We ran r²SCAN on In$_{4}$GaBAs$_{6}$ (space group #6) and found that its reflectance at 589 nm is 37.24 %, its refractive index at 589 nm is 3.859, its extinction coefficient at 589 nm is 0.992, its refractive index at 193 nm is 1.273 and its extinction coefficient at 193 nm is 2.529.
We ran LDA on ScHfIr$_{2}$ (space group #71) and found that its density of states within about 0.4 eV of the Fermi level is 0.569 states/eV per atom.
We ran AM05 on a Ta atom occupying a Nb lattice site (5-fold site) in BaNb$_{4}$O$_{6}$ (space group #65) (substituted fraction x = 1/12) and found that its density of states within about 0.4 eV of the Fermi level is 0.272 states/eV per atom.
When the (001) surface of Cu3Nb2O8 (space group P-1) (5.8 Å film) is calculated with r²SCAN (remark: not the ground state), the net magnetic moment is 0.23 μB per atom.
We ran LDA on a Nb atom occupying a Ta lattice site (next to 5 Se and 1 Te) in Ta$_{2}$W$_{2}$Se$_{7}$Te (space group #6) (substituted fraction x = 1/4) (remark: doubtful: it includes the strain energy of another functional's geometry) and found that its substitution energy is -0.19 eV.
When Nb2Si3C5 (space group P3m1) is calculated with r²SCAN, the density of states within about 0.4 eV of the Fermi level is 0.328 states/eV per atom.
When the (100) facet of CsCuF$_{3}$ (space group #127) (12.9 Å thick film) is calculated with r2SCAN+rVV10, the largest spin moment on one atom is 0.774 μB.
We ran r²SCAN on Cu$_{2}$ZnSiSSe$_{3}$ (space group #8) and found that its hole mass (harmonic mean over directions) is 0.394 m_e.
We ran r²SCAN on La4Ni3CO7 (space group Immm) (far pair) (remark: doubtful) and found that its net spin moment of the cell is 5.106 μB.
We ran LDA on S substituting for Te in a sheet of Zr3Se4Te2 (16.7% S) and found that its electron affinity is 5.30 eV.
We ran r²SCAN on the (110) facet of Ir$_{2}$CoZn (space group #99) (3.8 Å thick film) and found that its net magnetic moment is 0.84 μB per atom.
We ran r²SCAN on K2NiCl5 (space group I4mm) and found that its net magnetic moment is 0.12 μB per atom.
When Sc2CrF8 (space group C2/m) is calculated with N12, the mean electron effective mass is 3.21 electron masses.
We ran PBEsol on La3AlGa3 (space group Imm2) and found that its longitudinal speed of sound in a polycrystal is 3.801 km/s, its transverse speed of sound in a polycrystal is 1.999 km/s and its elastic Debye temperature is 226.2 K.
When a Zr atom occupying a Ti lattice site (site 2 of 3) in HfTi$_{3}$N$_{4}$ (space group #12) (substituted fraction x = 1/18) is calculated with PBEsol, the density of states within about 0.4 eV of the Fermi level is 0.398 states/eV per atom.
We ran r2SCAN+rVV10 on a Ru atom occupying an Ir lattice site in Cs$_{3}$IrO$_{4}$ (space group #139) (substituted fraction x = 1/4) and found that its net spin moment of the cell is 7 μB and its largest spin moment on one atom is 0.787 μB.